Calculated properties

* monoclinic Br4 O1 V2 (#15): r²SCAN+U+rVV10 maximum local magnetic moment 1.58 Bohr magnetons, magnetization 0.00 T, magnetic energy difference ΔE = E_other − EFM (lowest-energy other order) -18 meV per magnetic atom
* hexagonal B4 Np1 Zr1 (#191): DFT-r2SCAN total magnetic moment per atom 0.00 μB/atom